Calculated properties

We ran derived from AMSET without the carriers' screening of phonons (r2SCAN's bands fitted to HSE06's, with spin-orbit coupling), and from the phonons' Boltzmann equation (r2SCAN) on MgZnSi₂P₄ [#82] and found that its ZT_max (p-type, T = 600 K, κ_ph scaled from 300 K) is 0.148. We ran derived from AMSET without the carriers' screening of phonons (r2SCAN's bands fitted to HSE06's, with spin-orbit coupling), and from the phonons' Boltzmann equation (r2SCAN+rVV10) on BeCdGe₂P₄ [#82] and found that its ZT_max (p-type, T = 600 K, κ_ph scaled from 300 K) is 0.22. We ran derived from AMSET without the carriers' screening of phonons (r2SCAN's bands fitted to HSE06's, with spin-orbit coupling), and from the phonons' Boltzmann equation (r2SCAN+rVV10) on RbLiTe [P4/nmm] and found that its ZT_max (p-type, T = 600 K, κ_ph scaled from 300 K) is 0.1. When Na2CdTeS [P3m1] is calculated with derived from AMSET without the carriers' screening of phonons (r2SCAN's bands fitted to HSE06's, with spin-orbit coupling), and from the phonons' Boltzmann equation (r2SCAN), the ZT_max (p-type, T = 600 K, κ_ph scaled from 300 K) is 0.297. When defect chalcopyrite CdGa₂Se₄ is calculated with derived from AMSET without the carriers' screening of phonons (r2SCAN's bands fitted to HSE06's, with spin-orbit coupling), and from the phonons' Boltzmann equation (r2SCAN+rVV10), the ZT_max (p-type, T = 600 K, κ_ph scaled from 300 K) is 0.216. When Y2TeSe2 [Immm] is calculated with derived from AMSET without the carriers' screening of phonons (r2SCAN's bands fitted to HSE06's, with spin-orbit coupling), and from the phonons' Boltzmann equation (r2SCAN), the ZT_max (p-type, T = 600 K, κ_ph scaled from 300 K) is 0.13. We ran derived from AMSET without the carriers' screening of phonons (r2SCAN's bands fitted to HSE06's, with spin-orbit coupling), and from the phonons' Boltzmann equation (r2SCAN) on Rb₂HgSnTe₄ [#121] and found that its ZT_max (p-type, T = 600 K, κ_ph scaled from 300 K) is 0.751. We ran derived from AMSET without the carriers' screening of phonons (r2SCAN's bands fitted to HSE06's, with spin-orbit coupling), and from the phonons' Boltzmann equation (r2SCAN) on corundum-type Ga₂O₃ and found that its ZT_max (p-type, T = 600 K, κ_ph scaled from 300 K) is 0.061.